Calculated properties

compound & space group & case & theory & remark & result \\
\hline
β-Ga2O3 & C2/m & Ca on Ga's site next to a vacancy of O, on the O site with 3 Ga neighbours at a mean 1.91 Å and the Ga site with 6 O neighbours at a mean 2.00 Å, net spin 1 μB at charge 0 and 0 μB at charge -1, in a metastable form at charge -1 & HSE06 & one charge is never the lowest (negative U); the host also self-traps holes; such energies were too low in their lab check & vertical emission energy if radiative (hole capture at charge -1) 1.77 eV \\
m-ZrO$_{2}$ & - & Zr interstitial (Zr$_{\mathrm{i}}$), net spin 0 μB at charge 0 and 1 μB at charge -1, in a metastable form at charge 0 & DD-r2SCAN & a lower electronic state was found; the host also self-traps holes; such values missed their lab check & vertical emission energy if radiative (hole capture at charge -1) 4.54 eV \\
wurtzite GaN & P6$_{3}$mc & defect pair of a Cd-on-Ga substitution and a Ga vacancy defect (CdGa–VGa), net spin 2 μB at charge 0 and 3 μB at charge -1, in a metastable form at charge 0 & HISS & the same atoms are lower as another defect; may be a broken-symmetry spin state; the spin is unsure; such values missed their lab check & vertical emission energy if radiative (electron capture at charge 0) 1.85 eV; vertical photoionization energy (electron release from charge -1) 3.20 eV; vertical emission energy if radiative (hole capture at charge -1) 0.86 eV; vertical photoionization energy (hole release from charge 0) 2.21 eV \\
monoclinic HfO$_{2}$ & P2$_{1}$/c & defect pair of a C-on-O substitution and a Sn-on-Hf substitution (CO–SnHf), on the O site with 3 Hf neighbours at a mean 2.08 Å, net spin 0 μB at charge +2 and 1 μB at charge +1, in a metastable form at charge +1 & HISS & it has rearranged away from the named sites; one charge is never the lowest (negative U); the host also self-traps holes; such values missed their lab check & vertical emission energy if radiative (hole capture at charge +1) 4.10 eV; vertical photoionization energy (hole release from charge +2) 6.41 eV \\
sapphire (Al$_{2}$O$_{3}$) & - & Co-on-Al substitution (CoAl), net spin 3 μB at charge -1 and 2 μB at charge -2 & HSE06 & such energies were too low in their lab check & vertical emission energy if radiative (electron capture at charge -1) 0.27 eV; vertical photoionization energy (electron release from charge -2) 2.50 eV; vertical emission energy if radiative (hole capture at charge -2) 5.62 eV; vertical photoionization energy (hole release from charge -1) 7.84 eV \\
HfZrO$_{4}$ & Pc & C-on-O substitution (CO), on the O site with 2 Hf + 2 Zr neighbours at a mean 2.19 Å, net spin 0 μB at charge +4 and 1 μB at charge +3, in a metastable form at charge +4 & HSE06 & it has rearranged away from the named sites; such energies were too low in their lab check & vertical emission energy if radiative (electron capture at charge +4) 1.64 eV; vertical photoionization energy (electron release from charge +3) 4.58 eV \\
wurtzite AlN & P63mc & Co on Al's site, net spin 5 μB at charge +1 and 4 μB at charge 0 & HISS & such values missed their lab check & vertical emission energy if radiative (electron capture at charge +1) 5.42 eV; vertical photoionization energy (electron release from charge 0) 6.54 eV; vertical emission energy if radiative (hole capture at charge 0) 0.08 eV; vertical photoionization energy (hole release from charge +1) 1.20 eV \\
β-Si$_{3}$N$_{4}$ & - & defect pair of a P-on-Si substitution and a N vacancy defect (PSi–VN), on the N site with 3 Si neighbours at a mean 1.74 Å, net spin 0 μB at charge +2 and 1 μB at charge +1 & HISS & one charge is never the lowest (negative U); such values missed their lab check & vertical emission energy if radiative (electron capture at charge +2) 3.07 eV; vertical photoionization energy (electron release from charge +1) 6.16 eV; vertical emission energy if radiative (hole capture at charge +1) 0.46 eV; vertical photoionization energy (hole release from charge +2) 3.56 eV \\
cubic Y2O3 & Ia-3 & Si on Y's site, on the Y site with 6 O neighbours at a mean 2.28 Å, net spin 1 μB at charge 0 and 0 μB at charge -1, in a metastable form at charge 0 & DD-r2SCAN & it has rearranged away from the named sites; one charge is never the lowest (negative U); such values missed their lab check & vertical emission energy if radiative (electron capture at charge 0) 0.69 eV; vertical photoionization energy (electron release from charge -1) 3.73 eV \\
bixbyite In$_{2}$O$_{3}$ & - & Tc-on-In substitution (TcIn), on the In site with 6 O neighbours at a mean 2.19 Å, net spin 2 μB at charge +2 and 3 μB at charge +1, in a metastable form at charge +1 & DD-r2SCAN & the host also self-traps holes; such values missed their lab check & vertical emission energy if radiative (hole capture at charge +1) 0.76 eV; vertical photoionization energy (hole release from charge +2) 3.16 eV \\
low quartz (SiO$_{2}$) & - & defect pair of a F-on-O substitution and an O vacancy defect (FO–VO), net spin 1 μB at charge +2 and 0 μB at charge +1, in a metastable form at charge +1 & HISS & one charge is never the lowest (negative U); the pair isn't bound at some charges; such values missed their lab check & vertical emission energy if radiative (electron capture at charge +2) 3.77 eV; vertical photoionization energy (electron release from charge +1) 7.51 eV; vertical emission energy if radiative (hole capture at charge +1) 1.46 eV; vertical photoionization energy (hole release from charge +2) 5.20 eV \\
zinc-blende InP & F-43m & Pd on In's site, net spin 3 μB at charge 0 and 2 μB at charge -1 & HISS & the spin is unsure; such values missed their lab check & vertical emission energy if radiative (electron capture at charge 0) 0.76 eV; vertical photoionization energy (electron release from charge -1) 1.14 eV; vertical emission energy if radiative (hole capture at charge -1) 0.59 eV; vertical photoionization energy (hole release from charge 0) 0.97 eV \\
anatase TiO$_{2}$ & - & N-on-O substitution (NO), net spin 0 μB at charge +7 and 1 μB at charge +6 & HISS & it has rearranged away from the named sites; the same atoms are lower as another defect; one charge is never the lowest (negative U); an unsure charge correction; the host also self-traps holes; such values missed their lab check & vertical emission energy if radiative (hole capture at charge +6) 0.19 eV; vertical photoionization energy (hole release from charge +7) 4.11 eV \\
4H-SiC & P6$_{3}$mc & defect pair of a C vacancy defect and H in an interstitial position (Vac$_{\mathrm{C}}$–H$_{\mathrm{i}}$), on the quasi-cubic site of C, net spin 1 μB at charge +2 and 0 μB at charge +1, in a metastable form at charge +2 & DD-r2SCAN & one charge is never the lowest (negative U); such values missed their lab check & vertical emission energy if radiative (electron capture at charge +2) 1.79 eV; vertical photoionization energy (electron release from charge +1) 3.49 eV; vertical photoionization energy (hole release from charge +2) 1.71 eV \\
rutile GeO$_{2}$ & P4$_{2}$/mnm & N-on-O substitution (NO), net spin 1 μB at charge 0 and 0 μB at charge -1 & HSE06 & such energies were too low in their lab check & vertical emission energy if radiative (electron capture at charge 0) 0.36 eV; vertical photoionization energy (electron release from charge -1) 2.72 eV; vertical emission energy if radiative (hole capture at charge -1) 1.05 eV; vertical photoionization energy (hole release from charge 0) 3.42 eV \\
c-BN & - & N interstitial (N$_{\mathrm{i}}$), net spin 2 μB at charge +1 and 1 μB at charge 0 & r²SCAN & such energies were too low in their lab check & vertical emission energy if radiative (electron capture at charge +1) 3.03 eV; vertical photoionization energy (electron release from charge 0) 4.31 eV; vertical emission energy if radiative (hole capture at charge 0) 0.68 eV; vertical photoionization energy (hole release from charge +1) 1.97 eV \\